Computed values

Compound & Space group & Case & Method & Result \\
\hline
Na2TlPO4 & I-42m & (1 0 0) surface plane, 8.4-Å-thick slab & hybrid DFT (HSE06) & ionization potential (IP) 6.43 eV \\
RhPt2Al4 & R-3m & (10-11) surface, 10.8 Å film & TM & DOS within ~0.2 eV of E_F 0.184 states/eV per atom \\